1. VSrF₆ [R-3m]: GAM theoretical energy gap 0.00 eV
2. InGaTe3 [P61]: DFT (PBEsol) theoretical energy gap 0.65 eV
3. SnV₄C₂Se [P-6m2]: HSEsol theoretical energy gap 0.00 eV
4. Ga₂AlIn₅PAs₇ [Pm]: B3PW91 theoretical energy gap 1.03 eV